Formula  Symmetry  Case  Method  Remark  Result  experiment
NiₓMg₁₋ₓWO₄ (x = 0.375)  P2/c  random mixed crystal  r²SCAN+U  -  mixing energy 0.6 meV atom⁻¹; net spin magnetic moment per atom 0.00 μB/atom  -
AsSe₂Sr₄  Cmcm  -  r²SCAN+rVV10  -  shortest Sr–Se distance 3.04 Å; shortest Sr–As distance 3.15 Å  -
Fe₂Zn₅  P4/mbm  -  r²SCAN+SOC  -  orbital moment of Fe for c-axis magnetisation 0.065 μB; iron orbital moment m_orb for S ∥ a 0.053 μB  -
KOsF₆ (potassium hexafluoroosmate(V))  R3̄  -  r2SCAN  -  magnitude of CQ(Os) 68.4 MHz; highest nuclear quadrupole resonance frequency of osmium 34.2 MHz  -
BaCd₂Ge₂Li₂  R3̄m  -  r²SCAN+SOC  The undoped crystal's own electrons and holes change the coefficient by 10 μV/K or more up to 10²¹ per cm³ at 300 K, up to 10²¹ at 600 K and up to 10²¹ at 900 K, and the second set's often at heavier doping and lower temperature too. Those values, of which some even have their sign reversed, hang on the overlap, and on giving electrons and holes the same relaxation time. r2SCAN can close a real gap. HSE06 gives these bands no gap  intrinsic Seebeck coefficient along the a axis at 300 K -2 uV/K; intrinsic Seebeck coefficient along the a axis at 600 K -2 uV/K; intrinsic Seebeck coefficient along the a axis at 900 K 3 uV/K  -
Ag₂In₂S₅Zn  Cm  -  GW (G₀W₀@r²SCAN)  -  theoretical band gap 1.51 eV  -
amorphous Al0.7Si0.3O1.65 on Ge  -  -  r2SCAN  a learned potential made the glass; this method failed its lab check  insulator density 2.523 g/cm3; optical permittivity of the dielectric 2.377  -
monolayer BiOBr on Cu(111)  -  -  r²SCAN+rVV10 with HSE06 band edges  this method failed a lab check: a barrier's change between two contacts, against spectra  ΦBn -0.479 eV  -
VRhGe  P4/nmm  -  r²SCAN+SOC  -  vanadium orbital moment m_orb for S ∥ a 0.001 μB  -
chalcopyrite Ga₀.₅Al₀.₅N  -  -  r2SCAN  signs depend on the cell's orientation  bare electronic contribution to r63 -0.43 pm/V; bare electronic contribution to r41 -0.43 pm/V  -
CaF₆Ir  C2/m  -  r2SCAN  -  absolute value of the spin moment μS at the Ir site (SOC included) 0.02 μB  -
O₆ScY₃  Cmc2₁  Y interstitial  r²SCAN with HSE06 band edges  further charges may be stable  number of unpaired electrons in the +3 charge state 0.00; number of unpaired electrons in the +2 charge state 1; number of unpaired electrons in the +1 charge state 2  -
La2RhIrGe4  Amm2  193Ir Mössbauer spectrum  r2SCAN  -  quadrupole splitting (QS) at the Ir site 0.67 mm/s; Vzz at the Ir nucleus 3.81 ×10²¹ V/m²; electric field gradient asymmetry η at the iridium nucleus 0.94  -
Pt₂SrZn₂  I4/mmm  -  r2SCAN  -  Vzz at the Pt nucleus -17.2 ×10²¹ V/m²; electric field gradient asymmetry η at the platinum nucleus 0.00  -
IrO₆Sr₂Zn  I4/m  Mössbauer hyperfine parameters of 193Ir  r2SCAN  -  quadrupole splitting (QS) at the Ir site 0.35 mm/s; Vzz at the Ir nucleus 2.24 ×10²¹ V/m²; electric field gradient asymmetry η at the iridium nucleus 0.00  -
GdRbTe₄  P4/nbm  -  r²SCAN+SOC  -  magnetocrystalline anisotropy constant 0.18 MJ/m³; magnetocrystalline anisotropy energy 0.24 meV per magnetic atom  -
M-type hexaferrite BaM  -  -  r²SCAN+SOC  -  magnetocrystalline anisotropy constant 0.25 MJ/m³; magnetocrystalline anisotropy energy 0.046 meV per magnetic atom  magnetic anisotropy constant = 0.32 MJ/m³ (hexagonal, uniaxial Ku1)
F₆Fe₂Li  P4₂/mnm  -  r²SCAN+U shifted to the HSE06 gap  -  ideal solar cell efficiency for a 0.5 μm thick absorber with direct absorption only 2.8 %  -
O₁₂WY₆  R3̄  W interstitial  r²SCAN with HSE06 band edges  further charges may be stable  free-to-bound emission linewidth at 300 K (electron capture in charge state +6) 0.68 eV  -
Yb3Si5 on 6H-SiC(0001)  -  -  r2SCAN  -  interface energy per unit area 1.71 J m⁻²  -
BiHgSb  C2/m  -  r²SCAN+rVV10  -  Vzz at the Hg nucleus -26.0 ×10²¹ V/m²; electric field gradient asymmetry η at the mercury nucleus 0.05; magnitude of CQ(Hg) 244 MHz; highest nuclear quadrupole resonance frequency of mercury 122 MHz  -
CsHfNiS₃  Cmcm  -  r2SCAN  -  N(EF) 0.14 per eV per atom; unrenormalized Sommerfeld coefficient γ0 2.04 mJ/(mol K²)  -
Sr2FeAuO6  C2/m  -  r²SCAN+SOC  -  magnetocrystalline anisotropy constant 0.041 MJ/m³; magnetocrystalline anisotropy energy 0.032 meV per magnetic atom  -
CrGaRh₂  Fm3̄m  -  r²SCAN+SOC  -  magnetocrystalline anisotropy constant 0.057 MJ/m³; magnetocrystalline anisotropy energy 0.019 meV per magnetic atom  -